DFT results

Task: estimate the HSE result for In₄Al₇GeP₁₂ (#1) (small pair separation).
Answer: shortest distance between the two Ge atoms 4.149 Å

Q: What does PBEsol+DMFT give for the (11-20) surface of LiCrSe2 (R-3m) (7.3 Å film)?
A: The largest lasting moment of a d shell in the paramagnet is 3.288 μB and the largest instantaneous moment of a d shell is 3.493 μB.

Q: What does r2SCAN+D3(BJ) give for I_Se (site 2 of 4) in In₃GaSe₄ (#156) (25% I-doped) (remark: doubtful: the cells may differ in a second way, such as a distortion that only some of them made, so their differences needn't come from the stated change)?
A: The lattice constant a is 3.976 Å, the lattice constant c is 17.40 Å, the mean distance from the doped site to its 3 nearest neighbours is 3.068 Å and the change in volume per atom is 3.870 %.

Q: What does GGA-PBEsol give for Ca_La in La₂Ru₂CGe₂ (#12) (1 out of 8)?
A: The density of states within about 0.4 eV of the Fermi level is 0.503 states/eV per atom.

Task: estimate the r2SCAN+SOC result for RbLiSnF₆ (#149) (remark: doubtful).
Answer: hole mass (harmonic mean over directions) 8.281 m_e

Task: estimate the r2SCAN+D3(BJ)-ATM result for Ta_Ag in chalcopyrite silver indium sulfide (1 out of 10) (remark: doubtful: it includes the strain energy of another functional's geometry).
Answer: substitution energy 2.36 eV

Q: What does vdW-DF2 give for Ni5Cu7 (Pmm2) (remark: doubtful: the run may have ended in a false, metastable or unconverged electronic or spin state)?
A: The spin polarisation near the Fermi level is -8.39 % and the largest spin moment on one atom is 0.207 μB.

Q: What does r2SCAN+SOC give for the (010) face of In₂Te (#63) (19.4 Å thick layer)?
A: The density of states within about 0.2 eV of the Fermi level is 0.324 states/eV per atom.